When orthorhombic AlTa4W3 (Pmmm) is calculated with PBEsol, the DOS near E_F (about ±0.2 eV) is 0.524 states/eV per atom, the modulus of rigidity (Hill average) is 74.57 GPa, the Hill Young's modulus E_H is 202.4 GPa, the Poisson's ratio from the Hill-averaged bulk and shear moduli is 0.357, the longitudinal wave velocity of the polycrystalline aggregate is 4.524 km/s and the transverse elastic wave velocity in the polycrystal is 2.135 km/s. When tetragonal AgGa2Ge (P4/mmm) (in the unit cell of MgGa2Ge) is calculated with r2SCAN (remark: doubtful: it relaxed to a cell whose proportions differ from the given one's by over 8%), the DOS near E_F (about ±0.2 eV) is 0.320 states/eV per atom, the avg. Fermi velocity v_F is 11.55 10⁵ m/s, the Drude ħω_p (rms average over x, y and z) is 9.260 eV, the basal-plane Drude plasma energy ħω_p is 9.239 eV, the free-carrier plasma energy in the c direction is 9.303 eV and the orientation-averaged ρλ product is 7.771 10⁻¹⁶ Ω m². We ran HISS on orthorhombic CoGe4Mn2NiY2 (C222) and found that its DOS near E_F (about ±0.2 eV) is 0.183 states/eV per atom, its spin polarization around the Fermi energy is -10.56 % and its highest spin magnetic moment among all atomic sites is 4.224 Bohr magnetons. When In3SbTe2 (Immm) (at 2 GPa) is calculated with r2SCAN, the DOS near E_F (about ±0.2 eV) is 0.266 states/eV per atom. We ran LAK on PtNi3Al4 (Im-3m) and found that its DOS near E_F (about ±0.2 eV) is 0.406 states/eV per atom. We ran BEEF-vdW on rhombohedral MoTa2W4 (R-3m) and found that its DOS near E_F (about ±0.2 eV) is 0.400 states/eV per atom. We ran r2SCAN on orthorhombic CN2SiTi4 (Pmm2) (remark: doubtful: the average over energy may be far from the value at the Fermi level itself, and can even change the other way) and found that its DOS near E_F (about ±0.2 eV) is 0.429 states/eV per atom. We ran HISS on B2 RuV (Pm-3m) (under uniaxial strain of +1.5% in the [111] direction) and found that its DOS near E_F (about ±0.2 eV) is 0.964 states/eV per atom, its avg. Fermi velocity v_F is 4.732 10⁵ m/s, its E(ε) − E(0) is -7.375 meV atom⁻¹ and its σ_uniaxial (tensile > 0) is -2.291 GPa.